DFT results

| Crystal | Case | Theory | Remark | Result |
|---|---|---|---|---|
| hydroxylated anatase TiO2(001) surface (4.7 terminal OH/nm²) | surface Ti atom (bonded to 5 O, and to N of the adsorbate; 1.5 Å below the adsorbate-free surface's top heavy atom; one of 2 alike) beside the adsorbed product of the step O-H* + Zr(NMe2)4 → O-Zr(NMe2)3* + HNMe2, areal coverage of 0.78 per square nanometer | HSE06 ΔSCF on r2SCAN+rVV10 geometries | its lab check passed, but had no case like this; the real surface's full reconstruction is left out; its calibration, in a metal, may not carry over; the product may have lower forms; less sure, as electrons probably drifted into a level that the hole pulls down; less sure for a transition metal in a compound | Ti 2p3/2 binding energy (referenced to the vacuum level of the adsorbate-free surface, calibrated to one measured line) 463.41 eV |
| bare TiN(100) | surface Ti atom (bonded to 5 N, and to C of the adsorbate; 0.1 Å below the adsorbate-free surface's top heavy atom; one of 2 alike) beside intact adsorbed CF, coverage 0.86 per nm² | RPBE ΔSCF on r2SCAN+rVV10 geometries | its lab check passed, but had no case like this; its calibration, in a metal, may not carry over; at best metastable, as a reacted form is lower | Ti 2p3/2 core-level binding energy relative to EF (calibrated against one experimental peak) 454.82 eV |